tetragonal Co$_3$Pt$_2$Pd$_5$ (P4/mmm) / PET-OMat-S (machine-learned potential) / elastic stiffness coefficient c$_{44}$ 92.95 GPa / Voigt-Reuss-Hill Poisson ratio ν$_{VRH}$ 0.305 / longitudinal sound velocity v$_l$ (polycrystalline) 4.505 km/s / transverse elastic wave velocity in the polycrystal 2.387 km/s / Debye temperature from elastic constants 328.5 K